| formula | space group | theory | remark | result |
|---|---|---|---|---|
| Rb2NaAs | P63/mmc | DFT-PBEsol | - | G_VRH 8.92 GPa; VRH-averaged elastic modulus E 22.26 GPa; C11 29.82 GPa; C12 10.81 GPa; C13 8.62 GPa; C33 19.63 GPa |
| AgGa2AsTe2 | I-4m2 | DFT-r2SCAN | - | G_VRH 21.88 GPa; VRH-averaged elastic modulus E 57.76 GPa; ν_VRH 0.320; v_L (polycrystal) 3.795 km/s; transverse acoustic velocity v_T in polycrystalline form 1.954 km/s; Debye temperature Θ_D from the average sound velocity 214.8 K |
| MgTe | P42/mnm | DFT-HSE06 | doubtful: the cell is unstable against strain in DFT | G_VRH 6.12 GPa; VRH-averaged elastic modulus E 17.32 GPa; C11 34.04 GPa; C12 32.57 GPa; C13 29.01 GPa; C33 61.90 GPa |
| PdSbF6 | Fm-3m | PET-MAD-S 1.6 (machine-learned potential) | - | G_VRH 5.49 GPa; VRH-averaged elastic modulus E 15.87 GPa; C11 67.95 GPa; C12 38.17 GPa; C44 2.39 GPa; ν_VRH 0.445 |
| ordered In0.25Ga0.75Te0.5S0.5 | Pm | PET-OMAD-S+D3(BJ) (machine-learned potential) | - | G_VRH 17.78 GPa; VRH-averaged elastic modulus E 45.68 GPa; highest Γ-point phonon frequency of the simulation cell 294.2 cm^-1; ΔH_mix relative to Ga2TeS (R3m) and In2TeS (R3m) 35.42 meV/atom; ν_VRH 0.285 |
| Hg4S3Te | Pmn21 | PET-OMat-S (machine-learned potential) | - | G_VRH 13.63 GPa; VRH-averaged elastic modulus E 37.08 GPa; highest Γ-point phonon frequency of the simulation cell 247.9 cm^-1; ν_VRH 0.360; v_L (polycrystal) 2.929 km/s; transverse acoustic velocity v_T in polycrystalline form 1.369 km/s |
| ordered Hg0.2Zn0.8S0.6Se0.4 | Imm2 | Stillinger-Weber (force field) | - | G_VRH 27.49 GPa; VRH-averaged elastic modulus E 73.56 GPa; ν_VRH 0.338; v_L (polycrystal) 4.567 km/s; transverse acoustic velocity v_T in polycrystalline form 2.259 km/s; Debye temperature Θ_D from the average sound velocity 269.1 K |
| Ti2TaP | Cmcm | MACE-MPA-0 (machine-learned potential) | - | G_VRH 73.67 GPa; VRH-averaged elastic modulus E 194.9 GPa; ν_VRH 0.323; v_L (polycrystal) 5.828 km/s; transverse acoustic velocity v_T in polycrystalline form 2.982 km/s; Debye temperature Θ_D from the average sound velocity 399.6 K |
| Al5NAs4 | Cm | PET-MAD-S 1.6 (machine-learned potential) | - | G_VRH 50.03 GPa; VRH-averaged elastic modulus E 124.4 GPa; ν_VRH 0.244; v_L (polycrystal) 6.253 km/s; transverse acoustic velocity v_T in polycrystalline form 3.640 km/s; Debye temperature Θ_D from the average sound velocity 444.9 K |
| Mn8Co | I4/mmm | MEAM (force field) | not the ground state | G_VRH 42.07 GPa; VRH-averaged elastic modulus E 115.0 GPa; C11 212.3 GPa; C12 88.90 GPa; C13 128.9 GPa; C33 172.7 GPa |
| Sn2Si5C | Cm | PET-OMAD-S (machine-learned potential) | - | G_VRH 45.66 GPa; VRH-averaged elastic modulus E 116.4 GPa; ν_VRH 0.275; Vickers hardness predicted by an empirical model 6.895 GPa; v_L (polycrystal) 6.033 km/s; transverse acoustic velocity v_T in polycrystalline form 3.361 km/s |
| MnFe2Ni | P-6m2 | MEAM (force field) | - | G_VRH 50.11 GPa; VRH-averaged elastic modulus E 136.7 GPa; C11 251.1 GPa; C12 137.8 GPa; C13 116.0 GPa; C33 259.8 GPa |
| Cs2LiDyBr6 | P4/mmm | PET-OMat-S (machine-learned potential) | - | G_VRH 8.94 GPa; VRH-averaged elastic modulus E 22.43 GPa; C11 24.06 GPa; C12 6.53 GPa; C13 9.96 GPa; C33 42.68 GPa |
| Fe5CoPt4 | Pmmm | PET-OMat-S (machine-learned potential) | - | G_VRH 60.77 GPa; VRH-averaged elastic modulus E 162.0 GPa; ν_VRH 0.333; v_L (polycrystal) 4.198 km/s; transverse acoustic velocity v_T in polycrystalline form 2.102 km/s; Debye temperature Θ_D from the average sound velocity 294.8 K |
| MnRh5Cu2 | I4/mmm | PET-OMat-S (machine-learned potential) | - | G_VRH 91.79 GPa; VRH-averaged elastic modulus E 233.8 GPa; C11 262.5 GPa; C12 114.2 GPa; C13 142.3 GPa; C33 226.1 GPa |
| Zr2TiFe2Cu | I4/mmm | PET-OMat-S (machine-learned potential) | - | G_VRH 39.29 GPa; VRH-averaged elastic modulus E 107.2 GPa; highest Γ-point phonon frequency of the simulation cell 247.9 cm^-1; ΔH_mix relative to Zr3Fe2Cu (P4/mmm) and Ti3Fe2Cu (P4/mmm) 33.59 meV/atom; ν_VRH 0.364; v_L (polycrystal) 5.043 km/s |
| ordered GaTe0.5S2.5 | P1 | DFT-r2SCAN | - | G_VRH 11.11 GPa; VRH-averaged elastic modulus E 28.48 GPa; ν_VRH 0.282; v_L (polycrystal) 3.297 km/s |
| La3PtTe2 | I4/mmm | PET-OMat-S (machine-learned potential) | - | G_VRH 21.81 GPa; VRH-averaged elastic modulus E 57.92 GPa; C11 73.98 GPa; C12 57.37 GPa; C13 30.52 GPa; C33 121.1 GPa |
| MnRhNiAl | F-43m | PET-OMat-S (machine-learned potential) | - | G_VRH 60.07 GPa; VRH-averaged elastic modulus E 161.6 GPa; C11 203.6 GPa; C12 158.9 GPa; C44 113.4 GPa; ν_VRH 0.345 |
| HfNb7C6Si2 | P3m1 | SevenNet-l3i5 (machine-learned potential) | - | G_VRH 106.5 GPa; VRH-averaged elastic modulus E 272.5 GPa; C11 350.6 GPa; C12 139.9 GPa; C13 151.6 GPa; C33 272.5 GPa |
| Ni2Sn2Sb | P21/m | PET-OMat-S (machine-learned potential) | - | G_VRH 27.39 GPa; VRH-averaged elastic modulus E 73.92 GPa; ν_VRH 0.349; v_L (polycrystal) 3.810 km/s; transverse acoustic velocity v_T in polycrystalline form 1.834 km/s; Debye temperature Θ_D from the average sound velocity 228.3 K |
| Cd5SSe3Te | R3m | PET-MAD-S 1.6 (machine-learned potential) | - | G_VRH 15.38 GPa; VRH-averaged elastic modulus E 41.59 GPa; C11 71.40 GPa; C12 35.94 GPa; C13 32.45 GPa; C33 77.47 GPa |
| K2LiHgF6 | Fm-3m | SevenNet-0 (machine-learned potential) | - | G_VRH 15.00 GPa; VRH-averaged elastic modulus E 39.61 GPa; C11 57.16 GPa; C12 26.44 GPa; C44 14.77 GPa; highest Γ-point phonon frequency of the simulation cell 390.5 cm^-1 |
| Y2C3N6 | C2/m | DFT-PBEsol | - | G_VRH 45.37 GPa; VRH-averaged elastic modulus E 119.5 GPa; ν_VRH 0.317 |
| IrPtCo6Ni2 | Pm | PET-OMat-S (machine-learned potential) | - | G_VRH 105.0 GPa; VRH-averaged elastic modulus E 270.1 GPa; highest Γ-point phonon frequency of the simulation cell 265.6 cm^-1; ΔH_mix relative to IrCo3Ni (R3m) and PtCo3Ni (R3m) 8.235 meV/atom; ν_VRH 0.286; v_L (polycrystal) 5.430 km/s |
| Ba2NiO4 | I4/mmm | SevenNet-0 (machine-learned potential) | - | G_VRH 29.74 GPa; VRH-averaged elastic modulus E 76.93 GPa; C11 109.4 GPa; C12 47.88 GPa; C13 37.94 GPa; C33 95.05 GPa |
| Bi3AsTe3 | P21/m | PET-OMAD-S (machine-learned potential) | - | G_VRH 14.88 GPa; VRH-averaged elastic modulus E 38.23 GPa; ν_VRH 0.284; v_L (polycrystal) 2.489 km/s; transverse acoustic velocity v_T in polycrystalline form 1.366 km/s; Debye temperature Θ_D from the average sound velocity 142.4 K |
| Hf2TiSiGe | Cm | MACE-MPA-0 (machine-learned potential) | - | G_VRH 69.84 GPa; VRH-averaged elastic modulus E 179.8 GPa; highest Γ-point phonon frequency of the simulation cell 396.5 cm^-1; ΔH_mix relative to Hf2TiSi2 (C2/m) and Hf2TiGe2 (C2/m) 4.689 meV/atom; ν_VRH 0.287; v_L (polycrystal) 4.973 km/s |
| Y4Hf3O12 | P-1 | SevenNet-l3i5+D3(BJ) (machine-learned potential) | - | G_VRH 78.48 GPa; VRH-averaged elastic modulus E 203.5 GPa; highest Γ-point phonon frequency of the simulation cell 720.4 cm^-1; ν_VRH 0.297; v_L (polycrystal) 6.151 km/s; transverse acoustic velocity v_T in polycrystalline form 3.307 km/s |
| ordered MgAs1.75P0.25 | P1 | MACE-MPA-0 (machine-learned potential) | - | G_VRH 15.10 GPa; VRH-averaged elastic modulus E 41.37 GPa; highest Γ-point phonon frequency of the simulation cell 319.4 cm^-1; ΔH_mix relative to MgP2 (Pna21) and MgAs2 (Pna21) 9.239 meV/atom; ν_VRH 0.370; v_L (polycrystal) 4.671 km/s |
| Zr5S4 | I4/m | PET-OMat-S (machine-learned potential) | - | G_VRH 48.44 GPa; VRH-averaged elastic modulus E 123.3 GPa; C11 135.3 GPa; C12 75.50 GPa; C13 54.74 GPa; C33 176.1 GPa |
| BeCdSi2P4 | I-4 | PET-OMat-S+D3(BJ) (machine-learned potential) | - | G_VRH 51.06 GPa; VRH-averaged elastic modulus E 128.7 GPa; C11 137.0 GPa; C12 64.89 GPa; C13 66.74 GPa; C33 133.1 GPa |